First-principles data

Calculations on an O atom (bonded to 2 Si at 1.66 to 1.67 Å with an angle of 166°; 5.5 Å from the defect's centre; 2.8 Å into the amorphous SiO2 from the Si/SiO2 interface at the channel's lower face) at an O vacancy (charge 0; 2.6 Å into the amorphous SiO2 from the SiO2/HfO2 interface nearest the channel's lower face) in a stack of HfO$_{2}$/SiO$_{2}$/Si(001) with PBEsol ΔSCF on HSE06 geometries (remark: atoms' shifts narrowly missed their lab check; one small model of the interface) yield a core-level O 1s binding-energy shift (relative to the mean line inside the amorphous SiO2 on the channel's upper face without the defect) of 0.42 eV, an initial-state part of the O 1s shift (relative to the mean line inside the amorphous SiO2 on the channel's upper face without the defect) of 0.69 eV and a final-state (screening) part of the O 1s shift (relative to the mean line inside the amorphous SiO2 on the channel's upper face without the defect) of -0.27 eV. With PBEsol ΔSCF on r2SCAN+rVV10 geometries, we obtain for an O atom (in C4H10AlO3; bonded to 2 O) of the adsorbed product of the step O-AlEt2* + O3 → O-AlEt(OOOEt)* (earlier: AlEt3 monomer binds at O-H and loses Et as C2H6) on α-cristobalite SiO$_{2}$(101) with 4.9 Q³ silanols/nm² (adsorption density 0.61 nm⁻²) (remark: not checked against measurements; the product may have lower forms; less sure, as electrons probably drifted into a level that the hole pulls down) a core-level O 1s binding-energy shift (relative to O bonded to 2 O in gaseous O3) of -7.30 eV. With HSE06 ΔSCF, we obtain for an O atom (bonded to 3 Al at 1.84 to 1.92 Å and 1 Hf at 2.53 Å; 1.3 Å into the amorphous Al2O3 from the interface) in a stack of amorphous HfO2 on amorphous Al2O3 (remark: atoms' shifts narrowly missed their lab check; one small model of the interface) a core-level O 1s binding-energy shift (relative to the mean line inside the amorphous Al2O3) of 0.05 eV. With r2SCAN ΔSCF on HSE06 geometries, we obtain for an O atom (bonded to 3 Zn at 1.88 to 2.00 Å and 1 Sn at 2.24 Å; bonded to the added Sn; 6.1 Å into the amorphous InGaZn4O7 from the other interface) at Sn on Zn's site with added H (charge +1; 6.2 Å into the amorphous InGaZn4O7 from the interface) in a stack of Al$_{2}$O$_{3}$ on InGaZn$_{4}$O$_{7}$ (both amorphous) (remark: atoms' shifts narrowly missed their lab check; one small model of the interface; includes a wider rearrangement of the stack) a core-level O 1s binding-energy shift (relative to the mean line inside the amorphous InGaZn4O7 without the defect) of 0.63 eV. Calculations on a random atom in non-crystalline In-Zn oxide of metal composition In:Zn = 5:1 (defectless) with HSE06 ΔSCF on r2SCAN geometries (remark: not checked against measurements; a learned potential made the glass) yield a core-level O 1s binding-energy shift (relative to its element's mean in the defect-free film, mean over the 16 sites where it's bonded to 3 In and 1 Zn) of 0.03 eV, a core-level O 1s binding-energy shift (relative to its element's mean in the defect-free film, mean over the 18 sites where it's bonded to 4 In) of 0.14 eV, a core-level Zn 2p binding-energy shift (relative to its element's mean in the defect-free film, mean over 14 sites) of 0.04 eV, a core-level Zn 2p binding-energy shift (relative to its element's mean in the defect-free film, lowest of 14 sites) of -0.32 eV, a core-level Zn 2p binding-energy shift (relative to its element's mean in the defect-free film, highest of 14 sites) of 0.48 eV and a scatter (1σ) of the core-level Zn 2p binding-energy shift (over 14 sites) of 0.22 eV. With r2SCAN ΔSCF, we obtain for a Hf–vacancy defect pair (Hf$_{\mathrm{Ge}}$–V$_{\mathrm{O}}$) in quartz-type germanium oxide (charge +2, atom: O with 3 Ge at 1.87 to 1.93 Å, 1.9 Å from the defect) (remark: such values missed their lab check) a core-level O 1s binding-energy shift (relative to the perfect crystal) of 2.38 eV, an initial-state part of the O 1s shift (relative to the perfect crystal) of 2.69 eV and a final-state (screening) part of the O 1s shift (relative to the perfect crystal) of -0.31 eV. With r2SCAN ΔSCF, we obtain for an O atom (neighbours Zn at 1.91 Å (which has 5 O), Zn at 1.93 Å (5 O), Zn at 1.95 Å (5 O), Ga at 2.08 Å (5 O); 3.65 Å from the defect) at an O vacancy holding one H (charge +1; as H on metal; the missing O was bonded to 2 In and 2 Zn; nearest metals Zn at 2.0 Å, In at 2.1 Å, In at 2.1 Å, Ga at 3.7 Å and Ga at 3.7 Å) in amorphous 5:1:6 indium-gallium-zinc oxide (remark: not checked against measurements; a learned potential made the glass; includes a lasting rearrangement of the glass; without the cell's charged background, about 0.2 eV higher per unit of positive charge) a core-level O 1s binding-energy shift (relative to its element's mean in the defect-free film) of -0.36 eV. With r2SCAN ΔSCF, we obtain for a F–Y defect pair (F$_{\mathrm{O}}$–Y$_{\mathrm{Hf}}$) in zircon-type hafnium orthosilicate (charge 0, atom: O with 1 Si at 1.61 Å, 1 Hf at 2.18 Å and 1 Y at 2.21 Å, 2.2 Å from the defect) (remark: such values missed their lab check) a core-level O 1s binding-energy shift (relative to the perfect crystal) of -0.37 eV, an initial-state part of the O 1s shift (relative to the perfect crystal) of -0.46 eV and a final-state (screening) part of the O 1s shift (relative to the perfect crystal) of 0.09 eV. With LAK ΔSCF on r2SCAN geometries, we obtain for an O atom (neighbours Zn at 1.96 Å (which has 4 O), Zn at 1.97 Å (3 O), Zn at 2.06 Å (5 O), In at 2.18 Å (4 O); 2.49 Å from the defect) at an O vacancy holding one H (charge -1; as H on metal; the missing O was bonded to 1 In and 3 Zn; nearest metals In at 1.7 Å, Zn at 1.9 Å, Zn at 2.0 Å, Zn at 2.2 Å and Zn at 3.1 Å) in non-crystalline In-Zn oxide of metal composition In:Zn = 1:3 (remark: not checked against measurements; a learned potential made the glass; it may ionize in a larger cell; metals trap two of the electrons, and in HSE06 such forms are almost never as stable as charge +1; without the cell's charged background, about 0.2 eV higher per unit of positive charge) a core-level O 1s binding-energy shift (relative to its element's mean in the defect-free film) of -0.38 eV. Calculations on Ti on Hf's site next to interstitial N in monoclinic HfO2 in P21/c (charge +3, atom: O with 1 N at 1.44 Å and 3 Hf at 2.32 to 2.34 Å, 1.4 Å from the defect) with r2SCAN ΔSCF (remark: such values missed their lab check) yield a core-level O 1s binding-energy shift (relative to the same site in the perfect crystal) of 2.67 eV, a core-level O 1s binding-energy shift (relative to the mean over O's sites in the perfect crystal) of 2.91 eV, an initial-state part of the O 1s shift (relative to the same site in the perfect crystal) of 2.56 eV and a final-state (screening) part of the O 1s shift (relative to the same site in the perfect crystal) of 0.11 eV. With r2SCAN ΔSCF, we obtain for an O atom (of a hydroxyl; neighbours Zn at 2.05 Å (which has 5 O), In at 2.15 Å (5 O), In at 2.21 Å (5 O); H at 0.995 Å; 0.99 Å from the defect) at interstitial H (charge -1; as a hydroxyl; nearest metals In at 2.5 Å, In at 2.5 Å, Zn at 2.5 Å, In at 2.6 Å and In at 2.7 Å) in amorphous 5:1:3 indium-gallium-zinc oxide (remark: a learned potential made the glass; it may ionize in a larger cell; metals trap two of the electrons, and in HSE06 such forms are almost never as stable as charge +1; includes a lasting rearrangement of the glass; without the cell's charged background, about 0.2 eV higher per unit of positive charge) a core-level O 1s binding-energy shift (relative to its element's mean in the defect-free film) of 1.23 eV. With r2SCAN ΔSCF, we obtain for an O atom (of a hydroxyl; neighbours In at 2.12 Å (which has 5 O), Zn at 2.17 Å (4 O), In at 2.35 Å (6 O); H at 0.987 Å; 0.99 Å from the defect) at interstitial H (charge -1; as a hydroxyl; nearest metals In at 2.3 Å, Zn at 2.4 Å, In at 2.5 Å, In at 2.7 Å and In at 2.9 Å) in amorphous 10:1:1 indium-gallium-zinc oxide (remark: a learned potential made the glass; it may ionize in a larger cell; metals trap two of the electrons, and in HSE06 such forms are almost never as stable as charge +1; includes a lasting rearrangement of the glass; without the cell's charged background, about 0.2 eV higher per unit of positive charge) a core-level O 1s binding-energy shift (relative to its element's mean in the defect-free film) of 1.46 eV.